Calculated properties

When a Zr atom (in C4H13N2OZr; bonded to 2 N and O, and to 2 O of the surface) of the adsorbed product of the step O-Zr(NMe2)3* + H2O → O-Zr(NMe2)2(OH)* + HNMe2 (earlier: Zr(NMe2)4 binds at O-H and loses NMe2 as HNMe2) on hydroxylated monoclinic ZrO2(-111), with 4.5 bridging OH per nm² (coverage 0.75 per nm²) is calculated with r2SCAN ΔSCF on r2SCAN+rVV10 geometries (remark: not checked against measurements; the product may have lower forms; less sure for a transition metal in a compound), the core-level Zr 3d5/2 binding-energy shift (relative to Zr bonded to 4 N in gaseous Zr(NMe2)4) is 0.35 eV, the initial-state part of the Zr 3d5/2 shift (relative to Zr bonded to 4 N in gaseous Zr(NMe2)4) is 1.07 eV and the final-state (screening) part of the Zr 3d5/2 shift (relative to Zr bonded to 4 N in gaseous Zr(NMe2)4) is -0.72 eV.